Computed values

Task: estimate the TASK result for complex of one oxygen vacancy and 2 fluorine atoms near the a-HfO2/a-SiO2 interface (2.0 Å from interface 1 on the amorphous HfO2 side) (remark: one site in one model; one charge is only metastable; the glass itself may hold the carrier; the same calculation in HSE06 missed its lab check).
Answer: ε(+1/0) − E_VBM, a-HfO2 -0.34 eV